| Formula | Symmetry | Case | Theory | Remark | Result |
|---|---|---|---|---|---|
| NaCaNbBiO6 | F-43m | - | LDA | - | density of states N(E) averaged over approximately EF ± 0.2 eV 0.173 states/eV per atom |
| A15 Mo3Pt | Pm-3n | -1.6% strain applied along the [111] axis | PBEsol | - | density of states N(E) averaged over approximately EF ± 0.2 eV 0.998 states/eV per atom; strain-induced change in total energy 1.778 meV/atom; uniaxial stress (+ tensile, − compressive) -2.465 GPa |
| intermetallic LaAlPb | I41md | - | PBEsol | - | density of states N(E) averaged over approximately EF ± 0.2 eV 0.386 states/eV per atom |
| CdGeN2 | R3m | external pressure of 12 GPa | TPSS | doubtful | density of states N(E) averaged over approximately EF ± 0.2 eV 0.086 states/eV per atom |
| Zr2VC (zirconium vanadium carbide) | P63/mmc | in the unit cell of Zr2AlC | PBEsol | - | density of states N(E) averaged over approximately EF ± 0.2 eV 1.070 states/eV per atom; spin polarization ratio near the Fermi energy 40.77 %; maximum atom-resolved spin moment 1.276 μB |
| intermetallic RuCoAl2 | P4/mmm | external pressure of 6 GPa | PW91 | - | density of states N(E) averaged over approximately EF ± 0.2 eV 0.505 states/eV per atom; average vF 4.245 10⁵ m/s |
| Sb2S2Te | I4/mmm | external pressure of 3 GPa | revTPSS | doubtful | density of states N(E) averaged over approximately EF ± 0.2 eV 0.116 states/eV per atom |
| BaSi2 (barium silicide) | P6/mmm | external pressure of 0.5 GPa | PW91+SOC | - | density of states N(E) averaged over approximately EF ± 0.2 eV 0.583 states/eV per atom |
| intermetallic TaRu | R-3m | - | PBE | - | density of states N(E) averaged over approximately EF ± 0.2 eV 1.185 states/eV per atom; average vF 4.270 10⁵ m/s |
| GeGa2Te4 | - | nanosheet | PBEsol | - | density of states N(E) averaged over approximately EF ± 0.2 eV 0.281 states/eV per atom |
| ZrMoN2 | P4/mmm | - | LDA | - | density of states N(E) averaged over approximately EF ± 0.2 eV 0.658 states/eV per atom; average vF 4.916 10⁵ m/s |
| NiH | P42/mmc | - | SCAN | - | density of states N(E) averaged over approximately EF ± 0.2 eV 0.434 states/eV per atom; average vF 3.795 10⁵ m/s |
| LiAlNb2O6 (lithium aluminum niobium oxide) | Pmm2 | external pressure of 4 GPa | LAK | - | density of states N(E) averaged over approximately EF ± 0.2 eV 0.280 states/eV per atom |
| LaAu3SiAl | P2/m | - | PBE | - | density of states N(E) averaged over approximately EF ± 0.2 eV 0.387 states/eV per atom |
| GaBNSb | P3m1 | - | LDA | - | density of states N(E) averaged over approximately EF ± 0.2 eV 0.328 states/eV per atom |
| TiCrP (titanium chromium phosphide) | P-62m | - | PBE | - | density of states N(E) averaged over approximately EF ± 0.2 eV 0.554 states/eV per atom |